Simulation summary

Crystal, Symmetry, System, Theory, Remark, Result
TiWRu3Co3, P-4m2, "Hf substituting for Ti, 1 in 4", HISS, -, density of states within about 0.4 eV of the Fermi energy 0.587 states/eV per atom
CaScBi2, R-3m, -, DFT-PBEsol, without LO-TO splitting, highest phonon wavenumber at q = 0 (without LO–TO splitting) 192 cm^-1
KAgO2, Cmcm, -, MACE-MPA-0 (machine-learned potential), -, incompressibility 30 GPa
Ag2GaAl4, R-3m, -, DFT-HSE06, -, density of states within about 0.4 eV of the Fermi energy 0.276 states/eV per atom